## NbN (P-6m2, hexagonal), fluorine trapped by the nitrogen vacancy, 6 Nb and 8 N around the fluorine atom
RPBE on rescaled r2SCAN geometries results
remark: not checked against measurements
interstitial F–vacancy binding energy without zero-point correction (positive = attractive): 3.54 eV
trapping energy of interstitial fluorine at the vacancy (positive if trapping is favourable, including r2SCAN zero-point energy): 3.58 eV

## Ta5N6 (P63/mcm, hexagonal), fluorine trapped by the tantalum vacancy, energetically most favorable Ta site, F adjacent to 2 Ta and 4 N
r²SCAN results
remark: not checked against measurements; the real crystal is probably full of vacancies, unlike this ideal one; includes the vacancy's move to another kind of site; a site further from the vacancy may bind it more
interstitial F–vacancy binding energy without zero-point correction (positive = attractive): 0.04 eV
interstitial F–vacancy binding energy including zero-point energy (positive = attractive): 0.03 eV

## Ti2AlC (P63/mmc), F trapped at a vacancy of C, F next to 6 Ti
RPBE on rescaled r2SCAN geometries results
remark: not checked against measurements
interstitial F–vacancy binding energy without zero-point correction (positive = attractive): 1.17 eV
trapping energy of interstitial fluorine at the vacancy (positive if trapping is favourable, including r2SCAN zero-point energy): 1.15 eV

## MoN (Pnma, orthorhombic), fluorine trapped by the molybdenum vacancy, F adjacent to 2 Mo and 3 N, with off-site displacement of host N
RPBE on rescaled r2SCAN geometries results
remark: not checked against measurements
interstitial F–vacancy binding energy without zero-point correction (positive = attractive): 2.09 eV
trapping energy of interstitial fluorine at the vacancy (positive if trapping is favourable, including r2SCAN zero-point energy): 2.10 eV

## VC (Fm-3m, cubic), one F atom captured by the V monovacancy, F adjacent to 5 V and 10 C, with off-site displacement of host C
r2SCAN+rVV10 on rescaled r2SCAN geometries results
remark: not checked against measurements; run without spin, though r2SCAN would give the crystal moments; the lone vacancy reconstructs, with host C displaced off the lattice sites
interstitial F–vacancy binding energy without zero-point correction (positive = attractive): 3.63 eV
trapping energy of interstitial fluorine at the vacancy (positive if trapping is favourable, including r2SCAN zero-point energy): 3.63 eV

## Os (P63/mmc, hexagonal), F–vacancy complex, F at a site neighboring 3 Os
r2SCAN+rVV10 on rescaled r2SCAN geometries results
remark: not checked against measurements
interstitial F–vacancy binding energy without zero-point correction (positive = attractive): 5.44 eV
trapping energy of interstitial fluorine at the vacancy (positive if trapping is favourable, including r2SCAN zero-point energy): 5.48 eV